Within ωB97X-D3(BJ), the protolytic elimination of HBr from ScBr2Cl + HCl to form ScBrCl2 in the gas phase is found to have a reacting Sc-Br bond length in reactant 1 of 2.41 Å, a Mayer bond order of the first reactant's reacting scandium–bromine bond of 1.10, a first reactant's Hirshfeld charge on scandium of 0.63 e, a d(H–Cl) of the reacting bond in the second reactant of 1.28 Å and a Mayer bond order of the reacting H-Cl bond in the second reactant of 0.99.